First-principles data

Q: What does r2SCAN+rVV10 give for KSr₂IO₆ [R-3, rhombohedral]?
A: The net magnetization is 0.00 Bohr magnetons per atom.

Task: estimate the DFT (PBEsol) result for LiHfRh₂ [Fm-3m, cubic].
Answer: net magnetization 0.00 Bohr magnetons per atom

Q: What does DFT (r2SCAN) give for Na2ZnGe5 [I-42d]?
A: The net magnetization is 0.00 Bohr magnetons per atom.

Task: estimate the DFT (r2SCAN) result for NaCdVO₄ [Cmcm, orthorhombic].
Answer: net magnetization 0.00 Bohr magnetons per atom

Task: estimate the DFT (PBE) result for L12 Mn₃Pt [Pm-3m, cubic].
Answer: net magnetization 0.36 Bohr magnetons per atom

Task: estimate the DFT (r2SCAN) result for Pt4Se2SCl2 [I-4m2].
Answer: net magnetization 0.00 Bohr magnetons per atom

Q: What does r2SCAN+rVV10 give for Sr₅Sb₂O₂ [Pbam, orthorhombic]?
A: The net magnetization is 0.00 Bohr magnetons per atom.

Task: estimate the DFT (r2SCAN) result for Ba₅Ge₃ [I4/mcm, tetragonal].
Answer: net magnetization 0.00 Bohr magnetons per atom

Q: What does DFT (r2SCAN) give for AgIr₂S₄ [P2/m, monoclinic]?
A: The net magnetization is 0.00 Bohr magnetons per atom.

Q: What does r2SCAN+rVV10 give for Cs₃Lu₃Hf₂S₁₀ [Cm, monoclinic]?
A: The net magnetization is 0.00 Bohr magnetons per atom.

Task: estimate the r2SCAN+rVV10 result for Cs₂CdSnF₆ [Fm-3m, cubic].
Answer: net magnetization 0.00 Bohr magnetons per atom

Q: What does DFT (r2SCAN) give for Ta3AsTe3 [P63/m]?
A: The net magnetization is 0.00 Bohr magnetons per atom.

Q: What does r2SCAN+rVV10 give for Li₄H₃ [P-3m1, trigonal]?
A: The net magnetization is 0.00 Bohr magnetons per atom.

Q: What does DFT (r2SCAN) give for divanadium hydride [P-4m2, tetragonal]?
A: The net magnetization is 0.00 Bohr magnetons per atom.

Task: estimate the rev-vdW-DF2 result for BaPd₃Te₂ [P321, trigonal].
Answer: net magnetization 0.00 Bohr magnetons per atom

Task: estimate the DFT (r2SCAN) result for Sr4Re7O28Cl [P1].
Answer: net magnetization 0.00 Bohr magnetons per atom

Q: What does r2SCAN+rVV10 give for Li2CuP [P63/mmc]?
A: The net magnetization is 0.00 Bohr magnetons per atom.

Q: What does DFT (r2SCAN) give for YRuSiH [P4/nmm, tetragonal]?
A: The net magnetization is 0.00 Bohr magnetons per atom.

Task: estimate the DFT (r2SCAN) result for TmTl₇ [Fm-3m, cubic] (remark: 4f moments left out).
Answer: net magnetization 0.00 Bohr magnetons per atom

Task: estimate the DFT (r2SCAN) result for CaScMg₆B₄ [P3m1, trigonal].
Answer: net magnetization 0.00 Bohr magnetons per atom

Task: estimate the hybrid DFT (HSE06) result for LiUSiO₅ [Cc, monoclinic].
Answer: net magnetization 0.00 Bohr magnetons per atom

Q: What does DFT (PBE) give for NaLiSe [Pnma, orthorhombic]?
A: The net magnetization is 0.00 Bohr magnetons per atom.

Q: What does DFT (r2SCAN) give for NaLiWO₄ [Pnma, orthorhombic]?
A: The net magnetization is 0.00 Bohr magnetons per atom.

Task: estimate the r2SCAN+rVV10 result for ThSiH [Cmcm, orthorhombic].
Answer: net magnetization 0.00 Bohr magnetons per atom

Q: What does DFT (r2SCAN) give for Ba₂Pb [P6₃/mmc, hexagonal]?
A: The net magnetization is 0.00 Bohr magnetons per atom.

Q: What does r2SCAN+rVV10 give for RhSi₃SbAs₂ [Cm, monoclinic]?
A: The net magnetization is 0.00 Bohr magnetons per atom.

Q: What does r2SCAN+D4 give for Hg₂(OH)F₃·H₂O [Pm, monoclinic]?
A: The net magnetization is 0.00 Bohr magnetons per atom.

Q: What does r2SCAN+D4 give for NbSCl [R3m, rhombohedral]?
A: The net magnetization is 0.00 Bohr magnetons per atom.

Task: estimate the DFT (r2SCAN) result for Cu₂W₂O₆Se [Fd-3m, cubic].
Answer: net magnetization 0.00 Bohr magnetons per atom

Q: What does DFT (r2SCAN) give for NaRe2O6 [Fm-3m]?
A: The net magnetization is 0.00 Bohr magnetons per atom.

Task: estimate the r2SCAN+rVV10 result for Th₂N₂Se [P-3m1, trigonal].
Answer: net magnetization 0.00 Bohr magnetons per atom

Task: estimate the r2SCAN+D4 result for stibnite Sb2S3 [Pnma].
Answer: net magnetization 0.00 Bohr magnetons per atom